DFT results

GGA-PBEsol run on InAgB₂C₂ (space group P-3m1) finished: E_f = 0.38 eV atom⁻¹
r²SCAN run on Au₂SnPSb (space group Amm2) (remark: doubtful: it includes the strain energy of another functional's geometry) finished: E_f = 0.08 eV atom⁻¹